Simulation summary

InRhZrMg [F-43m], (110)-oriented surface, 9.3 Å film by r²SCAN → surface energy σ 1.5 J/m^2
Pb5Se4Te [I4/mmm], (001)-oriented surface, 15.4 Å film by GGA-PBEsol → surface energy σ 0.3 J/m^2
Ni6HfGe6 [P6/mmm], (10-11)-oriented surface, 3.8 Å film by r²SCAN → surface energy σ 1.3 J/m^2
CoFeTi2Sb2 [I-42d], (110)-oriented surface, 6.2 Å film by WC (remark: doubtful: it includes the strain energy of another functional's geometry) → surface energy σ 1.9 J/m^2
Ca6Pd5Ag [Cmmm], (010) surface, 22.3 Å film by HSE (remark: doubtful: it includes the strain energy of another functional's geometry) → surface energy σ 0.7 J/m^2
MnCr5Ta6 [Immm], (001)-oriented surface, 19.4 Å film by rMS-RPBEl (remark: doubtful: it includes the strain energy of another functional's geometry) → surface energy σ 3.0 J/m^2
GaCu4Te5 [R3m], (11-20)-oriented surface, 4.2 Å film by r²SCAN → surface energy σ 0.3 J/m^2
TaNb7 [I4/mmm], (100) surface, 9.2 Å film by MACE-MPA-0 (machine-learned potential) → surface energy σ 2.1 J/m^2
HgCs2ClBr3 [Immm], (100)-oriented surface, 13.6 Å film by PBEsol+D3(BJ) (remark: doubtful: it includes the strain energy of another functional's geometry) → surface energy σ 0.3 J/m^2
Sn3Ag2Au3 [P6_3/mcm], (10-11)-oriented surface, 11.2 Å film by PET-MAD-S 1.6 (machine-learned potential) → surface energy σ 0.6 J/m^2
Heusler AlNi2Ta, (110)-oriented surface, 10.5 Å film by SevenNet-l3i5 (machine-learned potential) → surface energy σ 1.7 J/m^2
lutetium niobate [C2/m], (110)-oriented surface, 11.3 Å film by r²SCAN+D3(BJ)-ATM+SOC (remark: doubtful: it includes the strain energy of another functional's geometry) → surface energy σ 0.8 J/m^2
CaSrBa2 [P4mm], (110)-oriented surface, 16.9 Å film by GGA-PBEsol → surface energy σ 0.4 J/m^2
silver chloride [P4_2/mnm], (100)-oriented surface, 7.1 Å film by HSE12 (remark: doubtful: it includes the strain energy of another functional's geometry) → surface energy σ 0.1 J/m^2
RhNi4 [I4/mmm], (110) surface, 7.2 Å film by MACE-MPA-0 (machine-learned potential) → surface energy σ 2.5 J/m^2
PdNiAuIn2 [P3m1], (11-20) surface, 8.8 Å film by GGA-PBEsol → surface energy σ 1.0 J/m^2